Simulation summary

With r2SCAN+rVV10, we obtain for a (100)-oriented surface of barium cobalt silicide (BaCoSi) (space group No. 129) (3.9 Å thick layer) (remark: doubtful: it includes the strain energy of another functional's geometry) a surface energy of 1.07 J/m². With PET-OMat-S (machine-learned potential), we obtain for a (0001)-oriented surface of intermetallic Ru4Rh3 (space group No. 176) (8.5 Å thick layer) a surface energy of 2.40 J/m².